Calculated properties

Within r2SCAN with HSE06 band edges, Ir at the Ge position (Ir_Ge) in zinc-blende GeSi (remark: unreliable, as a larger cell changes the relaxation energy greatly) is found to have a structural relaxation energy after a defect of charge +1 captures an electron of 0.20 eV.
The Mg–Si complex (Mg_Si–Si_C) in 4H-silicon carbide (P6₃mc) (on the quasi-cubic site of C and the quasi-cubic site of Si, net spin 1 μB at charge +1 and 0 μB at charge 0, in a metastable form at charge +1) was studied in HISS (remark: one charge is never the lowest (negative U); such values missed their lab check), where its Franck–Condon relaxation energy in charge state +1 after a vertical transition from charge state 0 equals 0.31 eV, its Huang–Rhys factor on the q = +1 potential energy surface, starting from the q = 0 structure equals 9.6, its 1D effective phonon energy ħΩ, charge +1, +1/0 CCD equals 25 meV, its Franck–Condon relaxation energy in charge state 0 after a vertical transition from charge state +1 equals 0.64 eV, its Huang–Rhys factor on the q = 0 potential energy surface, starting from the q = +1 structure equals 20 and its 1D effective phonon energy ħΩ, charge 0, +1/0 CCD equals 29 meV.